Task: estimate the r2SCAN + Landauer transport result for interstitial O at the Σ23 (5 -14 3)/(-5 -13 6) asymmetric GB of bcc Mo, θ = 40.5° (MLIP stability rank 73/86 (rank 1 most stable), solute coverage 0.66 atoms/nm²) (remark: this method missed its lab check on pure metals' clean boundaries; it moved off that site as it relaxed).
Answer: solute-induced increase in specific grain boundary resistance 0.081 fΩ m², ASR (area-specific resistance) 1.01 fΩ m², mean electron reflection probability for incidence from the (5 -14 3) grain 55.5 %, mean electron reflection probability for incidence from the (-5 -13 6) grain 54.8 % and Landauer conductance divided by cross-sectional area 0.5465 ×10¹⁵ S/m²

Task: estimate the LAK + Landauer transport result for Ta at a (10-11)[1-210] STGB in hcp Ru (substitutional at Ru site, 1.52 solute atoms/nm²) (remark: the same calculation in r2SCAN missed its lab check on pure metals' clean boundaries; may not be converged).
Answer: solute-induced increase in specific grain boundary resistance 0.077 fΩ m², ASR (area-specific resistance) 0.365 fΩ m², average probability of electron reflection 37.3 % and Landauer conductance divided by cross-sectional area 1.021 ×10¹⁵ S/m²

Q: What does PBEsol + Landauer transport give for H at the Σ17 (410)[001] symmetric tilt grain boundary in fcc Cu (interstitial solute, areal density 3.79 nm⁻²) (remark: the same calculation in r2SCAN missed its lab check on pure metals' clean boundaries; may not be converged)?
A: The solute-induced increase in specific grain boundary resistance is 0.067 fΩ m², the ASR (area-specific resistance) is 0.195 fΩ m², the average probability of electron reflection is 18.2 % and the Landauer conductance divided by cross-sectional area is 0.9323 ×10¹⁵ S/m².